Task: estimate the PET-OMAD-S (machine-learned potential) result for a neutral missing Au atom (site 3 of 3) in PdAu5In2 [Pbam] (32-atom supercell, referenced to the pure elements).
Answer: energy of formation 0.3 eV

Task: estimate the GGA-PBEsol result for a neutral missing N atom in La2NTe [Cccm] (32-atom supercell, referenced to the pure elements).
Answer: energy of formation 3.3 eV

Task: estimate the SevenNet-0 (machine-learned potential) result for a neutral Pd-on-Hf antisite in Hf3PdNiAuAl3 [P3] (27-atom cell, from the pure elements).
Answer: energy of formation 0.4 eV

Task: estimate the HSE result for a neutral Sr vacancy in Sr2MgRhO6 [I4/m] (30-atom cell, from the pure elements) (remark: not the ground state; doubtful: it includes the strain energy of another functional's geometry).
Answer: energy of formation 9.6 eV